Computed values

Compound	Case	Theory	Remark	¹H isotropic hyperfine coupling constant [MHz]	Smallest-magnitude principal value of the ¹H hyperfine tensor [MHz]	¹H hyperfine interaction along the principal axis of second-strongest coupling [MHz]	Principal value of A(¹H) with the largest magnitude [MHz]
amorphous InGaZnO4 quenched at 3 K/ps	H atom (neighbours Zn at 1.74 Å (which has 4 O), In at 2.45 Å (5 O); nearest O at 2.28 and 2.50 Å) with the most spin in its sphere at interstitial H (charge 0; as H on metal; nearest metals Zn at 1.7 Å, In at 2.4 Å, Ga at 2.5 Å, Ga at 2.6 Å and In at 3.0 Å)	r²SCAN	a learned potential made the glass; this form is never the stable one in HSE06	966	965	965	968